First-principles data

- pristine TiC(100), ordered monolayer of the carboxylic acid C7H6O2 (R-COOH → RCOO* + ½ H2, R = phenyl), 4.29 molecules per nm², 2 per cell: optB88-vdW on rev-vdW-DF2 geometries (remark: not checked against measurements) reaction energy per molecule (from the uncoated surface and the gas, negative if favourable) -1.65 eV
- amorphous InGaO_x (In/Ga = 1/2), O atom (neighbours Ga at 1.87 Å (which has 4 O), Ga at 1.95 Å (6 O), In at 2.14 Å (5 O)), defect-free, quenched sample 7, 1 eV broadening, energy scale calibrated to ZnO's measured peak: LAK with a full core hole on r²SCAN geometries (remark: not checked against measurements; a learned potential made the glass) peak cross-section of the O K-edge absorption (1st of 3 peaks) 1.16 Mb, peak cross-section of the O K-edge absorption (2nd of 3 peaks) 0.69 Mb, peak cross-section of the O K-edge absorption (3rd of 3 peaks) 0.48 Mb
- HCl/m-WO3(001) at a coverage of 1.8 HCl per nm², starting from the clean surface, removal of one surface atom as WO2Cl2(g), 1.08 nm² cell: RPBE//r²SCAN+rVV10 (remark: not checked against measurements; an upper bound) removal energy (at the easiest site found, with any ligands taken from the surface) 1.21 eV
- tetragonal Nb4N3 in I4/mmm, #139, fluorine interstitial, F takes a site of N and pushes that atom out, under 1 bar each of HF and H2, if no compound forms: RPBE on rescaled r²SCAN geometries (remark: not checked against measurements; the lowest interstitial has a host atom off its site, which may take a high barrier to reach) log10 of the solubility in F atoms per host atom (100 °C) -31.0, log10 of the solubility in F atoms per host atom (400 °C) -19.0, log10 of the solubility in F atoms per host atom (800 °C) -13.4
- orthorhombic rhodium monosilicide in Pnma, #62, lanthanum diffusion via vacancies, on Si's site, paired with a vacancy of Si, axes b < a < c: optB86b-vdW on r²SCAN geometries (remark: the same calculation in r2SCAN missed its lab check; may not be converged with the cell's size) activation energy of diffusion at a fixed vacancy concentration 0.18 eV
- amorphous WSi2 with one W atom replaced by Au, mean over sites: PBEsol on r²SCAN geometries (remark: not checked against measurements; a learned potential made the glass; sites were chosen for an easy hop of the host's atom) barrier to hop into a neighbouring W vacancy 0.80 eV
- amorphous InZnO_x (In/Zn = 5/1), O atom (bonded to 4 In; 3.92 Å from the defect) at an O vacancy with one H 2.8 Å away (charge -1; as H on metal; the missing O was bonded to 2 In and 1 Zn; the metals nearest to the vacant site are In at 1.8 Å, Zn at 1.9 Å, In at 2.5 Å, Zn at 2.7 Å and In at 3.6 Å): LAK on r²SCAN geometries (remark: such values missed their lab check; a learned potential made the glass; it may ionize in a larger cell; metals trap two of the electrons, and in HSE06 such forms are almost never as stable as charge +1) quadrupole coupling C_Q of ¹⁷O -4.21 MHz
- lattice diffusion of In in Cu: DFT (r2SCAN) (remark: this method missed its lab check) activation energy including any defect formation 1.69 eV
- single indium adatom on the (111) surface of TiN with a full monolayer of oxygen where the next nitrogen layer would be: r²SCAN+rVV10 (remark: this method missed its lab check on barriers; an idealized termination) hopping diffusion barrier in the easiest direction 0.056 eV
- 4H-carborundum in P63mc, #186, germanium-phosphorus pair (Ge_Si–P_Si), 4H polytype, charge +1, on the Si site with 4 C at 1.89 to 1.90 Å and the Si site with 4 C at 1.88 to 1.89 Å, atom: P with 4 C at 1.81 to 1.82 Å, part of the defect: HSE06 ΔSCF on r²SCAN geometries (remark: such values missed their lab check, which had only other elements) core-level P 2p binding-energy shift (relative to P on Si's site at charge +1) -0.02 eV
- interstitial-type O defect near the boundary of non-crystalline Al2O3 on non-crystalline In3GaZn2O8, 2.8 Å into the amorphous In3GaZn2O8 from interface 1, bonded to 1 In + 1 O + 1 Zn at charge +2, bonded to 1 Al + 2 In + 1 Zn at charge -2: hybrid DFT (HSE06) (remark: one site in one model; the glass itself may hold the carrier; not converged with the cell's size; this method missed its lab check; includes rebonding) vertical level above valence band of amorphous In3GaZn2O8 (charge +1 to 0) 3.03 eV, relaxation energy after the vertical transition (charge +1 to 0) 1.69 eV, vertical level above valence band of amorphous In3GaZn2O8 (charge 0 to +1) -0.09 eV, relaxation energy after the vertical transition (charge 0 to +1) 1.44 eV, mass-weighted displacement ΔQ between the charge states (+1/0) 6.6 amu^½ Å
- InGaZnO4, recoiling O atom, layered, Ga/Zn-ordered structure, axes b < a < c, bonded to 3 In and 1 Zn, 182-atom cell at 0 K, kicked about 3° off [010], 43° from pointing at a bonded neighbour, on a line that passes 0.2 Å from the O atom 3.3 Å ahead: r²SCAN molecular dynamics farthest excursion of the struck atom (after a recoil of 11.9 eV) 2.71 Å, farthest excursion of the struck atom (after a recoil of 13.1 eV) 2.89 Å
- cubic hafnium mononitride in Fm-3m, #225, suspended (100)-oriented film, 2.93 nm in thickness,, 13 atomic layers, 300 K, current along [001]: DFT (r2SCAN) (remark: not checked against measurements) ballistic conductance per width 35.4 G₀/nm, ballistic conductance per cross-sectional area 0.936 ×10¹⁵ S/m², ratio to the bulk's ballistic conductance per area 0.874, ratio to the bulk's conductivity (at the same constant relaxation time) 0.786
- Al(C2H5)2(hfac) adsorbed on Al/Cu-terminated η2-CuAl(001) (axes b < c < a), hfac: hexafluoroacetylacetonate: rev-vdW-DF2 (remark: this method missed its lab check) adsorption energy (negative if bound) -2.87 eV, formation energy (against Al(s), CH4(g), H2O(g), HF(g) and H2(g)) 7.85 eV
- cubic AlOs in Pm-3m, #221, palladium diffusion via vacancies, on Os's site, paired with a vacancy of Os: PBEsol on r²SCAN geometries (remark: not checked against measurements; an upper bound; activation energies built on it missed their lab check) migration barrier (in all three dimensions) 3.13 eV, top of the highest hop in which the guest moves (above the lowest guest-vacancy pair) 2.26 eV
- gallium(III) arsenide, arsenic-boron pair (As_Ga–B_Ga), charge 0, Cs symmetry, atom: the defect's B, with 4 As as neighbours: DFT (r2SCAN) single-atom (Einstein) wavenumber (stiffest axis, with all other atoms held) 505 cm-1, single-atom (Einstein) wavenumber (middle axis, with all other atoms held) 484 cm-1, single-atom (Einstein) wavenumber (softest axis, with all other atoms held) 464 cm-1
- O-deficient site (V_O) with added N close to the a-HfO2/a-Al2O3 interface, 0.1 Å into the amorphous Al2O3 from interface 1: hybrid DFT (HSE06) (remark: one site in one model) net spin moment (charge state -1) 0.00 μB, length of the N atom's shortest bond, to Al (charge state -1) 1.812 Å, intrinsic atomic orbital (IAO) charge of the N atom (charge state -1) -1.02 e
- HfO2/SiO2 on (001) Si0.75Ge0.25 coherently strained to silicon, Si atom (bonded to 1 O at 1.65 Å, 2 Si at 2.32 to 2.35 Å and 1 Sb at 2.63 Å; bonded to the added Sb; 0.6 Å into the Si0.75Ge0.25 from the Si0.75Ge0.25/SiO2 interface at the channel's lower face) at a Si dangling bond (backed by two Ge and one Si) with Sb in place of the Si (charge 0; 0.2 Å into the Si0.75Ge0.25 from the Si0.75Ge0.25/SiO2 interface at the channel's lower face) in a stack: HSE06 ΔSCF (remark: atoms' shifts narrowly missed their lab check; one small model of the interface; the alloy is an ordered stand-in; the frozen core made Si's shifts 12% too large in test molecules) core-level Si 2p binding-energy shift (relative to the mean line inside the Si0.75Ge0.25 without the defect) 0.91 eV
- gaseous BCl2(dmae), name: dichloro(2-dimethylaminoethoxy)borane: G0W0@ωB97X-D3(BJ)//ωB97X-D3(BJ) binding energy of occupied level 1 (counted from the highest, with levels of like energy grouped) 10.1 eV, binding energy of occupied level 2 (counted from the highest, with levels of like energy grouped) 10.4 eV, binding energy of occupied level 3 (counted from the highest, with levels of like energy grouped) 10.9 eV, binding energy of occupied level 4 (counted from the highest, with levels of like energy grouped) 11.3 eV, binding energy of occupied level 5 (counted from the highest, with levels of like energy grouped) 11.9 eV, binding energy of occupied level 6 (counted from the highest, with levels of like energy grouped) 13.0 eV
- excess Zn atom in non-crystalline GeO2, mean over cells' lowest sites: DFT (r2SCAN) (remark: not checked against measurements; a learned potential made the glass) transition level above valence band (+2/0) 2.19 eV
- hydroxylated anatase TiO2(001), with 4.7 terminal OH per nm², F atom (bonded to Hf, and to Ti of the surface; one of 3 alike) of intact adsorbed HfF4, coverage 0.78 per nm²: r²SCAN+rVV10 (remark: the real surface's full reconstruction is left out) bond length F-Hf 2.17 Å, bond length F-Ti (to the surface) 1.97 Å, height above the adsorbate-free surface's top heavy atom 0.3 Å
- hydroxylated α-Al2O3(1-102), with 4.1 terminal OH and 4.1 bridging OH per nm², after replacing 5.8 OH per nm² by Cl, 1.22 nm² cell: r²SCAN+rVV10 (remark: a rebuilt layer, which a real surface needn't reach; the starting surface has a lower form) number of broken back bonds in the cell 3
- aqueous conversion of [Zn(C6H5N3)2(H2O)4]²⁺ (octahedral, singlet, ligand bound by 2 ring N, protonated at ring N ×2) to [Zn(C6H5N3)2(H2O)3]²⁺ (trigonal bipyramidal, singlet, ligand bound by 2 ring N, protonated at ring N ×2), balanced by liquid water; ligand, in any protonation state: benzotriazole: ωB97M-V/SMD//B3LYP-D4 with no outer waters (remark: not checked against measurements) standard Gibbs energy change at 25 °C 9.9 kJ/mol
- surface-fluorinated monoclinic HfO2(001) bearing 7.6 bridging fluorine atoms per square nanometer, C atom (bonded to O, and to Hf of the surface) of intact adsorbed CO, coverage 0.95 per nm²: r²SCAN+rVV10 (remark: one of several forms of this termination; the surface is metastable, as it has a lower form) bond length C-O 1.12 Å, bond length C-Hf (to the surface) 2.51 Å, height above the adsorbate-free surface's top heavy atom 1.2 Å
- reaction H2* → 2 H* on Al-terminated RuAl(100) precovered with 7.4 CH3 per nm², 1.07 nm² cell: RPBE//rev-vdW-DF2 (remark: not checked against measurements; a stray imaginary mode, so a lower structure may lie near) reaction energy (each species adsorbed separately) -0.42 eV
- monoclinic zirconium oxide in P21/c, #14, technetium-for-zirconium substitution, net spin 0 μB at charge +3 and 1 μB at charge +2: DD-r²SCAN (remark: such values missed their lab check) relaxation energy (charge +3, from the geometry of charge +2) 0.85 eV, Huang Rhys factor (charge +3, from the geometry of charge +2) 18, effective phonon energy (charge +3, along the +3/+2 configuration coordinate) 38 meV, relaxation energy (charge +2, from the geometry of charge +3) 0.95 eV, Huang Rhys factor (charge +2, from the geometry of charge +3) 21, effective phonon energy (charge +2, along the +3/+2 configuration coordinate) 38 meV
- wurtzite AlN in P63mc, Co on Al's site, net spin 4 μB at charge 0 and 3 μB at charge -1: r²SCAN + one-dimensional multiphonon theory with HSE06 coupling (remark: other routes probably dominate; depends on where the coupling is taken; such values missed their lab check badly, and real capture can be far faster) direct multiphonon capture cross-section at 300 K (hole capture at charge -1) 2.2e-20 cm²
- gaseous SiH3(NEt2), name: (diethylamino)silane: binary-encounter-Bethe (BEB) theory on G0W0 levels//ωB97X-D3(BJ) (remark: not checked against measurements) electron energy at the peak of the ionization cross section 70 eV
- pristine InAs(110), etch step CH3Cl(g) → CH3 (on 1 As) + Cl (on 1 In) (CH3Cl breaking its C-Cl bond), 1.57 nm² cell: rev-vdW-DF2//r²SCAN+rVV10 (remark: not checked against measurements) adsorption energy before reaction (negative if bound) -0.47 eV, reaction energy (from the separated reactants to the product) -1.31 eV
- Si(001)-(2×1) slab with the remaining surface sites passivated by hydrogen, band of the Si-H stretch of SiH bonded to three Si (one mode per cell) at the reacting site after the step H2O(g) → OH* + H* (at the two atoms of one dimer (bare Si and bare Ge)), 2.4 nm² cell: rev-vdW-DF2 (remark: not checked against measurements; the product may have lower forms) infrared intensity (per cell, field normal to the surface) 22 km/mol
- protolysis reaction AlCl3(g) + CH3C(O)OH(g) → Al(CH3C(O)O)Cl2(g) + HCl(g): ωB97X-D3(BJ) Al-Cl distance (reacting bond in the first reactant) 2.07 Å, Al-Cl Mayer bond order (reacting bond in the first reactant) 1.27, Hirshfeld charge on the Al in the first reactant 0.54 e, H-O distance (reacting bond in the second reactant) 0.97 Å, H-O Mayer bond order (reacting bond in the second reactant) 0.95
- hexagonal tantalum mononitride in P-62m, #189, iridium-for-tantalum substitution, the lowest of the inequivalent sites, rich limits set by the pure elements or spontaneous vacancies, ignoring other compounds: DFT (r2SCAN) (remark: not checked against measurements; may not be converged with the cell's size) solution energy (Ta-rich, Ir from bulk Ir) 3.95 eV, solution energy (N-rich, Ir from bulk Ir) 1.25 eV